Simulation summary

Q: What does LAK on r2SCAN geometries give for a Ga atom (neighbours O at 1.81, 1.82 and 1.84 Å; nearest metal In at 3.03 Å; 2.0 Å from the defect) at an O vacancy (charge +1; the missing O was bonded to 2 In and 1 Ga; nearest metals In at 1.8 Å, Ga at 2.0 Å, Zn at 3.0 Å, In at 3.1 Å and Ga at 3.4 Å) in low-density a-InGaZnO₄ (ρ = 4.75 g/cm³) (remark: a learned potential made the glass; this form is never the stable one in HSE06)?
A: The s-orbital spin population in the atom's PAW sphere is 0.039 electrons, the l = 1 projected spin population in the atom's PAW augmentation sphere is 0.070 electrons and the n_d↑ − n_d↓ in the atom's PAW sphere is 0.014 electrons.